Relaxed structures from a DFT study of Ti on Al's site in AlN (P63mc)

They can include metastable forms and reference structures, such as a clean host or a free molecule. Learned potentials proposed many of the starting structures, and made any amorphous part.

A periodic cell (Al79N80Ti, charge -1, net moment 2 μB), relaxed in HSE06:
160
Lattice="-12.4285 0 0 6.2142 -5.3817 9.9579 -1.5536 13.4542 0" pbc="T T T"
Al -12.429 1.794 0.001
Al -9.318 1.791 0.001
Al -10.869 4.48 0.006
Al -7.768 4.485 0.001
Al -1.559 4.481 0.004
Al -12.428 7.127 0.006
Al -9.325 7.177 0.003
Al -6.214 7.176 0.002
Al -3.103 7.178 0.003
Al -10.835 9.89 0.006
Al -7.765 9.862 0.004
Al -4.663 9.863 0.004
Al -1.593 9.891 0.006
Al -12.428 12.554 0.002
Al -9.32 12.562 0.003
Al -3.108 12.563 0.003
N 0.001 6.941 1.846
N -10.68 9.981 1.848
N -1.746 9.982 1.848
N -10.874 -0.897 1.904
N -7.741 -0.857 1.901
N -4.662 -0.892 1.895
N -1.578 -0.856 1.9
N -9.313 1.786 1.903
N -6.207 1.807 1.895
N -3.122 1.795 1.896
N 0 1.791 1.901
N -10.85 4.44 1.901
N -1.577 4.44 1.901
N -7.765 4.483 1.902
N -4.664 4.489 1.901
N -9.322 7.173 1.906
N -6.215 7.17 1.905
N -3.106 7.175 1.905
N -7.733 9.865 1.899
N -4.695 9.867 1.9
Ti 0 8.966 2.285
Al -10.874 0.895 2.487
Al -7.753 0.911 2.492
Al -4.666 0.895 2.486
Al -1.565 0.915 2.487
Al -9.309 3.572 2.495
Al -6.211 3.593 2.49
Al -3.123 3.576 2.492
Al 0.001 3.585 2.485
Al -10.868 6.234 2.495
Al -1.56 6.234 2.494
Al -7.77 6.277 2.493
Al -4.658 6.28 2.492
Al -9.287 8.984 2.495
Al -6.214 8.966 2.496
Al -3.141 8.986 2.495
Al -10.842 11.688 2.494
Al -7.766 11.658 2.481
Al -4.663 11.662 2.481
Al -1.586 11.689 2.494
N -9.315 -1.782 4.396
N -6.213 -1.795 4.387
N -3.109 -1.792 4.387
N -0.006 -1.781 4.396
N -7.76 0.903 4.395
N -4.665 0.898 4.391
N -1.557 0.904 4.39
N 1.554 0.899 4.389
N -9.314 3.584 4.397
N -6.213 3.59 4.392
N -3.115 3.586 4.395
N 0 3.585 4.389
N -7.767 6.275 4.395
N -4.661 6.276 4.395
N -1.56 6.267 4.395
N 1.559 6.267 4.395
N -9.311 8.969 4.397
N -6.215 8.969 4.396
N -3.118 8.97 4.396
N 0 8.969 4.5
Al -7.764 -0.897 4.978
Al -4.662 -0.899 4.974
Al -1.556 -0.894 4.979
Al 1.554 -0.9 4.977
Al -9.321 1.79 4.978
Al -6.212 1.8 4.989
Al -3.11 1.793 4.978
Al 0 1.793 4.977
Al -7.764 4.483 4.989
Al -4.664 4.485 4.989
Al -1.554 4.482 4.978
Al 1.554 4.482 4.979
Al -9.327 7.177 4.977
Al -6.214 7.177 4.978
Al -3.101 7.178 4.976
Al 0 7.188 4.969
Al -7.768 9.867 4.983
Al -4.661 9.868 4.982
Al -1.541 9.861 4.968
Al 1.541 9.86 4.968
N -6.21 -3.586 6.884
N -3.11 -3.586 6.882
N -0.014 -3.578 6.888
N 3.121 -3.579 6.888
N -7.763 -0.896 6.877
N -4.661 -0.9 6.874
N -1.558 -0.892 6.881
N 1.553 -0.895 6.88
N -6.212 1.801 6.893
N -3.106 1.791 6.872
N 0 1.792 6.878
N 3.105 1.79 6.872
N -7.761 4.481 6.892
N -4.666 4.482 6.892
N -1.554 4.479 6.876
N 1.554 4.479 6.877
N -9.323 7.176 6.878
N -6.214 7.179 6.873
N -3.105 7.176 6.877
N 0 7.156 6.89
Al 0 8.969 7.43
Al -6.214 -1.793 7.471
Al -3.107 -1.794 7.469
Al -0.002 -1.793 7.466
Al 3.109 -1.794 7.466
Al -7.772 0.895 7.465
Al -4.655 0.893 7.465
Al -1.555 0.899 7.471
Al 1.554 0.896 7.47
Al -6.214 3.589 7.513
Al -3.104 3.583 7.464
Al 0 3.586 7.468
Al 3.104 3.582 7.464
Al -7.768 6.286 7.464
Al -4.66 6.286 7.464
Al -1.553 6.275 7.468
Al 1.553 6.275 7.469
Al -6.214 8.97 7.471
Al -3.106 8.972 7.466
Al 3.107 8.972 7.467
N -3.093 3.578 9.35
N -4.66 -4.482 9.372
N -1.552 -4.481 9.367
N 1.552 -4.486 9.352
N 4.66 -4.479 9.368
N -6.214 -1.792 9.372
N -3.103 -1.797 9.367
N 0 -1.788 9.369
N 3.102 -1.793 9.366
N -4.645 0.884 9.35
N -1.553 0.897 9.371
N 1.552 0.899 9.37
N 4.645 0.886 9.351
N -6.214 3.587 9.439
N 0 3.585 9.364
N 3.093 3.579 9.35
N -7.769 6.298 9.35
N -4.659 6.298 9.35
N -1.557 6.275 9.371
N 1.556 6.276 9.371
Al 0.004 -3.586 9.947
Al 3.1 -3.588 9.948
Al -0.001 7.177 9.949
Al 1.554 -0.894 9.957

A periodic cell (Al79N80Ti, net moment 1 μB), relaxed in HSE06:
160
Lattice="-12.4285 0 0 6.2142 -5.3817 9.9579 -1.5536 13.4542 0" pbc="T T T"
Al -12.429 1.792 0
Al -9.321 1.797 0.008
Al -6.215 1.794 0
Al -3.107 1.794 -0.001
Al -10.873 4.484 0.008
Al -7.77 4.485 0.008
Al -1.554 4.483 0.001
Al -12.43 7.176 0.001
Al -9.322 7.176 0.001
Al -6.212 7.177 0
Al -3.112 7.177 0.001
Al -10.877 9.867 0.004
Al -7.774 9.869 0.005
Al -4.672 9.874 0.013
Al -1.559 9.87 0
Al -12.427 12.557 0
Al -6.22 12.563 0.004
Al -3.108 12.557 0
N -10.874 -0.899 1.899
N -7.768 -0.9 1.898
N -4.663 -0.895 1.903
N -1.554 -0.897 1.901
N -9.32 1.797 1.914
N -6.212 1.792 1.897
N -3.107 1.793 1.9
N -0.002 1.792 1.899
N -10.872 4.483 1.914
N -7.771 4.483 1.914
N -4.659 4.484 1.897
N -1.554 4.484 1.9
N -9.322 7.178 1.899
N -6.211 7.177 1.899
N -3.107 7.17 1.905
N -0.002 7.177 1.901
N -10.875 9.867 1.903
N -7.77 9.867 1.903
N -4.669 9.872 1.91
N -1.55 9.87 1.904
Al -10.879 0.893 2.485
Al -7.761 0.892 2.484
Al -4.66 0.897 2.491
Al -1.554 0.896 2.49
Al -9.321 3.588 2.512
Al -6.208 3.584 2.483
Al -3.107 3.587 2.488
Al -0.005 3.584 2.486
Al -10.876 6.285 2.486
Al -7.767 6.285 2.485
Al -4.66 6.277 2.49
Al -1.555 6.278 2.49
Al -9.322 8.971 2.492
Al -6.216 8.971 2.493
Al -3.108 8.97 2.479
Al -0.002 8.972 2.49
Al -10.875 11.66 2.49
Al -7.768 11.66 2.491
Al -4.662 11.664 2.493
Al -1.554 11.66 2.49
N -9.32 -1.793 4.391
N -6.21 -1.797 4.39
N -3.106 -1.791 4.393
N -0.003 -1.794 4.389
N -7.755 0.887 4.378
N -4.657 0.895 4.391
N -1.554 0.897 4.391
N 1.544 0.889 4.38
N -9.322 3.588 4.444
N -6.202 3.581 4.377
N -3.107 3.585 4.386
N -0.01 3.584 4.383
N -7.766 6.291 4.38
N -4.662 6.277 4.391
N -1.554 6.279 4.391
N 1.55 6.291 4.384
N -9.321 8.971 4.393
N -6.213 8.972 4.391
N -3.109 8.97 4.385
N -0.002 8.974 4.39
Al -7.762 -0.904 4.98
Al -4.659 -0.898 4.981
Al -1.554 -0.896 4.98
Al 1.55 -0.904 4.979
Al -9.318 1.756 4.96
Al -6.21 1.791 4.978
Al -3.106 1.793 4.98
Al 0 1.793 4.978
Al -7.735 4.502 4.959
Al -4.655 4.483 4.978
Al -1.56 4.485 4.978
Al 1.523 4.503 4.962
Al -9.321 7.177 4.978
Al -6.21 7.181 4.979
Al -3.109 7.178 4.977
Al -0.006 7.184 4.979
Al -7.765 9.865 4.981
Al -4.659 9.868 4.977
Al -1.558 9.867 4.977
Al 1.553 9.866 4.98
N 3.125 1.671 6.84
N -7.657 4.53 6.84
N -6.209 -3.595 6.882
N -3.104 -3.582 6.88
N -0.008 -3.586 6.879
N 3.108 -3.592 6.88
N -7.752 -0.924 6.879
N -4.657 -0.9 6.883
N -1.553 -0.895 6.882
N 1.546 -0.919 6.879
N -6.208 1.789 6.882
N -3.104 1.791 6.883
N 0.005 1.794 6.882
N -4.64 4.485 6.877
N -1.574 4.488 6.878
N 1.442 4.551 6.86
N -9.32 7.171 6.88
N -6.2 7.192 6.879
N -3.109 7.18 6.878
N -0.017 7.199 6.878
Ti 3.081 3.602 7.364
Al -6.204 -1.805 7.473
Al -3.104 -1.792 7.472
Al -0.007 -1.799 7.471
Al 3.11 -1.799 7.466
Al -7.748 0.861 7.473
Al -4.656 0.892 7.472
Al -1.551 0.895 7.472
Al 1.552 0.868 7.468
Al -6.179 3.588 7.474
Al -3.108 3.585 7.473
Al -0.042 3.589 7.476
Al -7.745 6.295 7.468
Al -4.657 6.278 7.466
Al -1.56 6.283 7.467
Al 1.529 6.319 7.476
Al -6.205 8.976 7.472
Al -3.11 8.97 7.469
Al -0.008 8.982 7.469
Al 3.11 8.969 7.468
N -4.657 -4.482 9.374
N -1.556 -4.484 9.372
N 1.551 -4.48 9.369
N 4.661 -4.485 9.368
N -6.21 -1.795 9.375
N -3.106 -1.793 9.374
N -0.004 -1.793 9.373
N 3.108 -1.794 9.368
N -4.661 0.895 9.374
N -1.553 0.896 9.373
N 1.551 0.894 9.366
N 4.661 0.895 9.372
N -6.214 3.588 9.372
N -3.11 3.587 9.372
N -0.01 3.59 9.373
N 3.093 3.596 9.422
N -7.767 6.283 9.366
N -4.661 6.277 9.367
N -1.556 6.28 9.369
N 1.546 6.288 9.373
Al 1.554 -0.898 9.957
Al -3.109 7.175 9.956

A periodic cell (Al79N80Ti, charge +1), relaxed in HSE06:
160
Lattice="-12.4285 0 0 6.2142 -5.3817 9.9579 -1.5536 13.4542 0" pbc="T T T"
Al -12.458 1.824 0.006
Al -9.292 1.824 0.006
Al -6.207 1.799 0.001
Al -3.114 1.799 0.001
Al -10.875 4.491 0.001
Al -7.762 4.491 0.004
Al -4.661 4.486 0.005
Al -1.559 4.491 0.001
Al -12.429 7.168 0
Al -9.317 7.169 0.002
Al -6.213 7.175 0.005
Al -3.112 7.169 0.004
Al -10.865 9.826 0.006
Al -1.564 9.826 0.006
Al -7.763 9.862 0.003
Al -4.666 9.862 0.003
Al -9.283 12.569 0.006
Al -6.214 12.558 0.001
Al -3.145 12.569 0.006
N -10.875 -0.897 1.877
N -7.766 -0.896 1.897
N -4.66 -0.896 1.9
N -1.554 -0.896 1.897
N -9.32 1.795 1.897
N -6.214 1.793 1.9
N -3.106 1.793 1.899
N -0.001 1.795 1.897
N -10.875 4.484 1.9
N -7.767 4.485 1.905
N -4.66 4.484 1.905
N -1.554 4.485 1.9
N -9.32 7.174 1.904
N -6.214 7.175 1.908
N -3.108 7.174 1.905
N 0 7.176 1.9
N -10.874 9.865 1.898
N -7.767 9.866 1.904
N -4.661 9.867 1.904
N -1.554 9.865 1.898
Al -10.875 0.928 2.499
Al -7.763 0.9 2.495
Al -4.66 0.898 2.491
Al -1.558 0.901 2.495
Al -9.321 3.595 2.493
Al -6.213 3.587 2.491
Al -3.107 3.588 2.491
Al -0.002 3.595 2.493
Al -10.875 6.278 2.49
Al -7.766 6.278 2.495
Al -4.661 6.277 2.495
Al -1.553 6.278 2.491
Al -9.316 8.964 2.492
Al -6.214 8.968 2.494
Al -3.112 8.965 2.493
Al 0 8.964 2.494
Al -10.849 11.645 2.499
Al -1.579 11.646 2.5
Al -7.762 11.659 2.493
Al -4.666 11.659 2.493
N -9.324 -1.792 4.385
N -6.215 -1.791 4.391
N -3.105 -1.791 4.391
N 0.003 -1.792 4.385
N -7.769 0.897 4.39
N -4.66 0.897 4.39
N -1.552 0.897 4.389
N 1.553 0.894 4.385
N -9.323 3.586 4.391
N -6.215 3.586 4.392
N -3.105 3.586 4.391
N 0 3.586 4.39
N -7.768 6.279 4.402
N -4.661 6.279 4.402
N -1.552 6.278 4.39
N 1.552 6.278 4.39
N -9.324 8.972 4.391
N -6.214 8.97 4.401
N -3.105 8.972 4.391
N 0 8.971 4.39
Al -7.768 -0.894 4.982
Al -4.66 -0.894 4.98
Al -1.554 -0.894 4.982
Al 1.553 -0.896 4.985
Al -9.321 1.793 4.982
Al -6.213 1.792 4.98
Al -3.107 1.793 4.98
Al -0.002 1.795 4.983
Al -7.769 4.478 4.975
Al -4.659 4.478 4.974
Al -1.553 4.483 4.979
Al 1.552 4.484 4.979
Al -9.327 7.177 4.974
Al -6.214 7.175 4.977
Al -3.101 7.177 4.974
Al 0 7.175 4.978
Al -7.772 9.871 4.975
Al -4.656 9.871 4.975
Al -1.551 9.866 4.982
Al 1.551 9.866 4.981
N -6.218 -3.584 6.879
N -3.103 -3.584 6.88
N 0.001 -3.585 6.88
N 3.106 -3.585 6.879
N -7.771 -0.896 6.879
N -4.66 -0.897 6.88
N -1.55 -0.897 6.879
N 1.553 -0.897 6.88
N -6.215 1.791 6.88
N -3.105 1.791 6.88
N 0.002 1.793 6.88
N 3.105 1.791 6.879
N -7.769 4.478 6.88
N -4.659 4.478 6.88
N -1.552 4.483 6.88
N 1.553 4.484 6.88
N -9.326 7.178 6.879
N -6.214 7.176 6.905
N -3.102 7.178 6.879
N 0 7.177 6.879
Al -7.785 6.269 7.426
Al -4.644 6.268 7.426
Al -6.214 8.99 7.426
Al -6.216 -1.786 7.465
Al -3.104 -1.786 7.466
Al 0.001 -1.792 7.472
Al 3.106 -1.792 7.471
Al -7.77 0.897 7.469
Al -4.659 0.897 7.468
Al -1.551 0.897 7.47
Al 1.552 0.896 7.472
Al -6.214 3.581 7.463
Al -3.101 3.581 7.466
Al 0 3.585 7.469
Al 3.101 3.582 7.466
Al -1.547 6.275 7.464
Al 1.548 6.276 7.464
Al -3.102 8.973 7.464
Al 0 8.97 7.467
Al 3.102 8.973 7.464
N -4.661 -4.453 9.359
N -1.553 -4.484 9.368
N 1.554 -4.486 9.368
N 4.66 -4.484 9.368
N -6.216 -1.784 9.367
N -3.104 -1.785 9.368
N 0 -1.793 9.372
N 3.106 -1.792 9.371
N -4.659 0.899 9.369
N -1.55 0.898 9.371
N 1.551 0.895 9.372
N 4.658 0.9 9.369
N -6.214 3.588 9.368
N -3.101 3.582 9.369
N 0 3.586 9.371
N 3.1 3.582 9.369
N -7.794 6.264 9.359
N -4.635 6.264 9.359
N -1.548 6.275 9.367
N 1.548 6.275 9.367
Ti -6.215 7.176 9.915

A periodic cell (Al79N80Ti, charge +1), relaxed in HSE06:
160
Lattice="-12.4285 0 0 6.2142 -5.3817 9.9579 -1.5536 13.4542 0" pbc="T T T"
Al -12.429 1.793 0.001
Al -9.321 1.795 0.005
Al -6.215 1.793 0.002
Al -3.108 1.793 0.001
Al -10.874 4.484 0.004
Al -7.769 4.484 0.005
Al -4.662 4.478 0.003
Al -1.553 4.477 0.002
Al -3.107 7.146 0.009
Al -12.425 7.173 0.004
Al -9.321 7.176 0.001
Al -6.218 7.174 0.004
Al -10.869 9.869 0.004
Al -7.774 9.87 0.004
Al -4.687 9.883 0.01
Al -1.528 9.882 0.01
Al -12.423 12.562 0.004
Al -9.321 12.558 0.002
Al -6.22 12.563 0.004
Al -3.108 12.563 0.005
N -10.876 -0.9 1.901
N -7.767 -0.9 1.901
N -4.659 -0.899 1.901
N -1.554 -0.898 1.9
N -9.321 1.793 1.912
N -6.212 1.792 1.902
N -3.107 1.793 1.9
N -0.002 1.792 1.902
N -10.875 4.485 1.911
N -7.768 4.485 1.912
N -4.659 4.487 1.901
N -1.555 4.487 1.9
N -9.321 7.177 1.901
N -6.212 7.177 1.9
N -3.107 7.179 1.895
N -0.002 7.177 1.9
N -10.876 9.866 1.901
N -7.766 9.866 1.9
N -4.658 9.865 1.895
N -1.557 9.865 1.895
Al -10.88 0.893 2.485
Al -7.763 0.892 2.485
Al -4.658 0.895 2.49
Al -1.556 0.896 2.49
Al -9.321 3.588 2.487
Al -6.209 3.585 2.484
Al -3.107 3.586 2.488
Al -0.005 3.585 2.484
Al -10.875 6.285 2.485
Al -7.767 6.285 2.485
Al -4.662 6.279 2.491
Al -1.553 6.279 2.491
Al -9.321 8.972 2.49
Al -6.215 8.97 2.492
Al -3.108 8.97 2.495
Al 0.001 8.97 2.492
Al -10.875 11.66 2.49
Al -7.766 11.66 2.491
Al -4.66 11.662 2.493
Al -1.556 11.662 2.492
N -9.322 -1.794 4.391
N -6.212 -1.795 4.39
N -3.107 -1.795 4.39
N -0.003 -1.796 4.39
N -7.764 0.893 4.39
N -4.659 0.895 4.391
N -1.555 0.895 4.391
N 1.549 0.893 4.39
N -9.322 3.588 4.415
N -6.209 3.586 4.39
N -3.107 3.587 4.389
N -0.005 3.586 4.389
N -7.766 6.285 4.39
N -4.659 6.28 4.39
N -1.555 6.28 4.389
N 1.552 6.285 4.39
N -9.321 8.972 4.391
N -6.212 8.972 4.39
N -3.108 8.97 4.39
N -0.003 8.973 4.389
Al -9.321 1.774 4.936
Al -7.751 4.495 4.936
Al 1.536 4.495 4.936
Al -7.765 -0.905 4.976
Al -4.659 -0.899 4.98
Al -1.555 -0.899 4.98
Al 1.551 -0.905 4.976
Al -6.209 1.79 4.974
Al -3.107 1.793 4.978
Al -0.006 1.79 4.974
Al -4.655 4.487 4.974
Al -1.56 4.487 4.974
Al -9.321 7.182 4.974
Al -6.208 7.182 4.977
Al -3.108 7.178 4.981
Al -0.006 7.182 4.976
Al -7.766 9.867 4.979
Al -4.66 9.868 4.983
Al -1.556 9.867 4.982
Al 1.553 9.867 4.978
N -6.212 -3.591 6.88
N -3.105 -3.586 6.882
N -0.003 -3.588 6.881
N 3.106 -3.59 6.879
N -7.765 -0.906 6.878
N -4.66 -0.899 6.882
N -1.554 -0.897 6.882
N 1.551 -0.906 6.879
N -6.213 1.793 6.879
N -3.107 1.795 6.88
N -0.001 1.794 6.879
N 3.107 1.763 6.87
N -7.741 4.5 6.869
N -4.655 4.489 6.876
N -1.559 4.489 6.876
N 1.528 4.5 6.869
N -9.321 7.175 6.878
N -6.208 7.181 6.878
N -3.107 7.178 6.88
N -0.006 7.181 6.877
Ti 3.107 3.588 7.426
Al -6.208 -1.8 7.47
Al -3.106 -1.794 7.473
Al -0.006 -1.8 7.472
Al 3.107 -1.8 7.469
Al -7.738 0.867 7.474
Al -4.654 0.891 7.47
Al -1.56 0.892 7.47
Al 1.524 0.868 7.474
Al -6.176 3.577 7.474
Al -3.107 3.587 7.469
Al -0.038 3.577 7.474
Al -7.757 6.319 7.474
Al -4.656 6.283 7.47
Al -1.558 6.283 7.47
Al 1.543 6.319 7.474
Al -6.209 8.976 7.472
Al -3.108 8.971 7.473
Al -0.004 8.976 7.47
Al 3.107 8.977 7.468
N 3.107 3.589 9.346
N -4.66 -4.484 9.373
N -1.555 -4.484 9.374
N 1.553 -4.484 9.369
N 4.66 -4.485 9.368
N -6.213 -1.794 9.372
N -3.107 -1.793 9.376
N -0.002 -1.793 9.373
N 3.107 -1.793 9.369
N -4.661 0.897 9.371
N -1.553 0.897 9.371
N 1.552 0.896 9.366
N 4.661 0.896 9.366
N -6.213 3.588 9.366
N -3.107 3.588 9.368
N -0.001 3.588 9.365
N -7.768 6.281 9.366
N -4.661 6.278 9.369
N -1.553 6.279 9.369
N 1.553 6.281 9.365

A periodic cell (Al79N80Ti, net moment 1 μB), relaxed in HSE06:
160
Lattice="-12.4285 0 0 6.2142 -5.3817 9.9579 -1.5536 13.4542 0" pbc="T T T"
Al -12.429 1.794 -0.001
Al -9.319 1.792 0.001
Al -10.869 4.477 0
Al -7.766 4.483 0.001
Al -4.66 4.485 0
Al -6.213 7.175 0
Al -9.317 12.562 -0.001
N -10.873 -0.902 1.9
N -7.753 -0.881 1.898
N -4.662 -0.893 1.898
N -1.57 -0.874 1.898
N -9.315 1.787 1.902
N -6.21 1.8 1.899
N -3.115 1.796 1.899
N 0.001 1.789 1.899
N -10.859 4.457 1.899
N -7.764 4.481 1.902
N -4.66 4.486 1.901
N -1.561 4.462 1.898
N 0.018 7.053 1.86
N -9.315 7.171 1.901
N -6.21 7.173 1.903
N -3.101 7.176 1.901
N -10.764 9.912 1.86
N -7.747 9.866 1.897
N -4.681 9.87 1.898
N -1.664 9.932 1.879
Ti -0.025 8.983 2.383
Al -10.872 0.896 2.488
Al -7.758 0.903 2.491
Al -4.663 0.898 2.489
Al -1.561 0.91 2.488
Al -9.311 3.576 2.493
Al -6.211 3.589 2.491
Al -3.114 3.583 2.491
Al 0.003 3.582 2.486
Al -10.855 6.243 2.493
Al -1.555 6.249 2.487
Al -7.763 6.273 2.491
Al -4.658 6.276 2.491
Al -9.286 8.969 2.493
Al -6.215 8.967 2.492
Al -3.149 8.971 2.496
Al -10.852 11.677 2.487
Al -7.764 11.66 2.485
Al -4.666 11.665 2.486
Al -1.577 11.7 2.495
N -9.32 -1.789 4.386
N -6.215 -1.795 4.387
N -3.109 -1.793 4.388
N -0.007 -1.785 4.392
N -7.764 0.899 4.394
N -4.663 0.898 4.392
N -1.555 0.901 4.389
N 1.554 0.897 4.388
N -9.317 3.587 4.395
N -6.213 3.589 4.394
N -3.11 3.589 4.393
N 0.001 3.587 4.387
N -7.767 6.276 4.394
N -4.66 6.278 4.393
N -1.555 6.275 4.385
N 1.554 6.276 4.391
N -9.321 8.969 4.392
N -6.217 8.969 4.392
N -3.117 8.972 4.393
N -0.014 8.977 4.442
Al -7.766 -0.897 4.977
Al -4.663 -0.898 4.976
Al -1.559 -0.891 4.981
Al 1.553 -0.897 4.978
Al -9.321 1.792 4.978
Al -6.213 1.797 4.986
Al -3.108 1.794 4.977
Al 0 1.793 4.977
Al -7.765 4.483 4.986
Al -4.662 4.485 4.985
Al -1.552 4.483 4.976
Al 1.554 4.483 4.979
Al -9.323 7.176 4.979
Al -6.214 7.176 4.979
Al -3.105 7.176 4.977
Al -0.005 7.177 4.978
Al -7.769 9.867 4.982
Al -4.667 9.869 4.983
Al -1.564 9.873 4.991
Al 1.548 9.87 4.978
N -6.214 -3.588 6.881
N -3.109 -3.588 6.881
N -0.008 -3.582 6.888
N 3.111 -3.585 6.882
N -7.767 -0.899 6.876
N -4.661 -0.9 6.876
N -1.555 -0.895 6.88
N 1.554 -0.897 6.878
N -6.213 1.797 6.892
N -3.104 1.792 6.874
N 0.001 1.792 6.877
N 3.106 1.792 6.876
N -7.764 4.483 6.892
N -4.663 4.483 6.891
N -1.551 4.484 6.875
N 1.554 4.483 6.878
N -9.323 7.176 6.879
N -6.214 7.177 6.877
N -3.104 7.176 6.877
N 0 7.169 6.883
Al -6.214 -1.794 7.468
Al -3.107 -1.795 7.469
Al -0.001 -1.791 7.471
Al 3.107 -1.794 7.467
Al -7.772 0.893 7.462
Al -4.654 0.892 7.462
Al -1.552 0.897 7.468
Al 1.553 0.896 7.468
Al -6.214 3.588 7.49
Al -3.101 3.584 7.461
Al 0 3.586 7.465
Al 3.103 3.584 7.463
Al -7.769 6.285 7.464
Al -4.659 6.285 7.462
Al -1.553 6.277 7.468
Al 1.553 6.278 7.468
Al -6.215 8.971 7.469
Al -3.109 8.97 7.47
Al -0.001 8.97 7.456
Al 3.106 8.972 7.467
N -4.66 -4.483 9.37
N -1.552 -4.483 9.368
N 1.552 -4.485 9.363
N 4.659 -4.48 9.367
N -6.213 -1.793 9.369
N -3.102 -1.798 9.368
N 0.001 -1.791 9.37
N 3.104 -1.794 9.367
N -4.647 0.887 9.356
N -1.55 0.895 9.369
N 1.554 0.897 9.369
N 4.652 0.889 9.358
N -6.215 3.588 9.421
N -3.094 3.581 9.355
N 0.001 3.585 9.364
N 3.098 3.584 9.361
N -7.771 6.291 9.361
N -4.658 6.291 9.358
N -1.554 6.277 9.368
N 1.554 6.278 9.369
Al -6.211 1.755 9.937
Al -4.627 4.501 9.937
Al 4.63 4.503 9.94
Al 0.002 -3.586 9.955
Al 3.103 -3.587 9.954
Al 4.658 -0.904 9.956
Al -3.103 1.791 9.956
Al 3.107 1.792 9.956
Al -1.548 4.483 9.956
Al 1.547 4.485 9.956
Al -6.213 7.177 9.955
Al -0.001 7.178 9.954
Al 3.102 7.183 9.956
